DFT results

compound & space group & functional & remark & result \\
\hline
monoclinic NiMo₂O₇ & P2₁/c, monoclinic & r2SCAN+U+rVV10 & - & max. atomic moment 1.67 μB; volume magnetization μ0M 0.00 T; energy of the lowest non-ferromagnetic order relative to the ferromagnetic state -8 meV per magnetic atom \\
orthorhombic IrV₂O₇ & Cmmm, orthorhombic & r2SCAN+rVV10 & the magnetic order is undecided & max. atomic moment 0.10 μB; volume magnetization μ0M 0.01 T; modulus of the electron spin polarization P(EF) 60 % \\